r2SCAN+SOC predicts that neutral Cu(La) in LaCu2GaSn (P4/nmm, no. 129) (30-site supercell) has a density of states within about 0.4 eV of the Fermi level of 0.418 states/eV per atom.

HSE06 hybrid DFT gives a (111)-oriented surface of Rb2ReI6 (Fm-3m, no. 225) (6.5 Å thick layer) (remark: not the ground state) a largest spin moment on one atom of 2.431 μB.

HSE06 hybrid DFT predicts that MnGeO3 (C2/c) (remark: not the ground state) has a shortest distance between two atoms of 1.714 Å.

r2SCAN meta-GGA predicts that S(O) (site 4 of 4) in LaBiO4 (P2_1/c, no. 14) (site fraction 1/16) has a lattice constant a of 8.151 Å, a lattice constant b of 5.778 Å, a lattice constant c of 8.039 Å, a mean distance from the doped site to its 2 nearest neighbours of 2.491 Å and a change in volume per atom of 4.138 %.

SevenNet-0 (machine-learned potential) predicts that Sr2In2O5 (C2/m, no. 12) has an energy of formation of -2.10 eV per atom.

r2SCAN+D3(BJ) predicts that a 2D sheet of indium sulphide (Pbam, no. 55) (1-layer slab) (remark: doubtful) has a mean electron mass of 0.61 electron masses.

DFT (PBEsol) gives K3NbO2S2 (Fmm2, no. 42) an energy of formation of -1.77 eV per atom.

DFT (PBEsol) gives a neutral Al vacancy (next to 8 Al and 6 Mn) in Mn3Al4 (I4/mmm) (35-atom cell) a density of states within about 0.4 eV of the Fermi level of 0.703 states/eV per atom, a spin polarisation near the Fermi level of -28.30 %, a net spin moment of the cell of 4.302 μB and a largest spin moment on one atom of 1.144 μB.

DFT (PBEsol) gives Cu substituting for Al (next to 3 C) in Al6C3N2 (R-3m) (4.17% Cu) (remark: doubtful) a net spin moment of the cell of 0.238 μB and a largest spin moment on one atom of 0.033 μB.

HSE06 hybrid DFT predicts that a (100)-oriented surface of SrCuSF (P4/nmm, no. 129) (9.7 Å thick layer) has an ionization potential of 4.49 eV.

r2SCAN+SOC gives the (110) surface of Ag4Cu (Pmmm) (9.1 Å film) (remark: doubtful) a density of states within about 0.2 eV of the Fermi level of 0.340 states/eV per atom.

HSE06 hybrid DFT gives Cu(Mg) in MgIn2 (C2/c, no. 15) (site fraction 1/8) a density of states within about 0.4 eV of the Fermi level of 0.357 states/eV per atom.

r2SCAN meta-GGA gives SrAs (Immm, no. 71) a calculated gap between filled and empty levels of 0.113 eV.

HSE06 hybrid DFT predicts that the (11-20) surface of ZrTiC2 (R-3m) (8.0 Å film) (remark: doubtful: it includes the strain energy of another functional's geometry) has a surface energy of 3.65 J/m².

DFT-LDA gives a (010)-oriented surface of Cu2SnTe3 (Imm2, no. 44) (19.3 Å thick layer) (remark: doubtful: it includes the strain energy of another functional's geometry) a surface energy of 0.42 J/m².

HSE06 hybrid DFT gives Ga(Sn) (site 2 of 3) in Sn3Si8C3 (Cm, no. 8) (site fraction 1/9) (remark: doubtful: the cells may differ in a second way, such as a distortion that only some of them made, so their differences needn't come from the stated change) a density of states within about 0.4 eV of the Fermi level of 0.134 states/eV per atom.

DD-RSH-CAM predicts that neutral v(O) (next to 3 Sc and 3 Zn) in Sc2Zn2O5 (P-3m1, no. 164) (36-site supercell) has a calculated widest gap near the Fermi level of 3.578 eV and a calculated gap between filled and empty levels of 3.578 eV.

MS1 gives a (11-20)-oriented surface of Y2CF2 (P-3m1, no. 164) (10.9 Å thick layer) an ionization potential of 2.99 eV.

HSE06 hybrid DFT gives a (100)-oriented surface of BaCoTe2O8 (C2/m, no. 12) (8.4 Å thick layer) a calculated band gap of 2.47 eV.

PET-OMat-S (machine-learned potential) gives neutral v(Sn) in Cd2SnGeAs4 (I-42m, no. 121) (32-atom host supercell, chemical potentials taken from the elemental phases) a defect formation energy of 2.67 eV.

DD-r2SCANH predicts that dibarium germanate (I4/mmm, no. 139) has a calculated widest gap near the Fermi level of 5.193 eV and a calculated gap between filled and empty levels of 5.193 eV.

HSE12s gives a (110)-oriented surface of Y5RuIr4 (P4/mmm, no. 123) (9.6 Å thick layer) (remark: doubtful) a density of states within about 0.2 eV of the Fermi level of 0.461 states/eV per atom.

HSE06 hybrid DFT predicts that a (11-20)-oriented surface of FeIr2Pd (R3m, no. 160) (4.0 Å thick layer) has a calculated band gap of 0.00 eV.

PET-OMAD-S (machine-learned potential) predicts that NbRh5 (Cmmm, no. 65) has a volume of 14.0 Å³ per atom.

DFT (PBEsol) gives the (110) surface of MnFe2Co (Pmm2) (5.7 Å film) a density of states within about 0.2 eV of the Fermi level of 1.359 states/eV per atom and a largest spin moment on one atom of 3.376 μB.

HSEsol gives a 2D sheet of TaMn2S6 a largest spin moment on one atom of 3.079 μB.

MACE-MPA-0 (machine-learned potential) predicts that neutral v(O) in PbB2ZrO6 (R-3, no. 148) (30-atom host supercell, chemical potentials taken from the elemental phases) has a defect formation energy of 6.44 eV.

r2SCAN+rVV10 gives Na(Cd) in Pb3CdS2Te2 (Pm, no. 6) (site fraction 1/4) (remark: doubtful) a substitution energy of -0.98 eV.

DFT (PBEsol) predicts that UPt4B (P6/mmm) has a density of states within about 0.4 eV of the Fermi level of 1.428 states/eV per atom, a spin polarisation near the Fermi level of 75.04 % and a largest spin moment on one atom of 2.056 μB.

HSE06 hybrid DFT predicts that the (110) surface of Sc4TiO4Se4 (C2/m) (10.1 Å film) (remark: doubtful: it includes the strain energy of another functional's geometry) has a surface energy of 0.65 J/m².

DFT (PBEsol) gives Cs4ZnCdSb2H2 (Pm) (remark: doubtful) a hole mass (harmonic mean over directions) of 0.393 m_e.

PBEsol+D3(BJ) gives a 2D sheet of MgSb2F8 (C2/m, no. 12) (2 monolayers) a hole mass (harmonic mean over directions) of 2.333 m_e.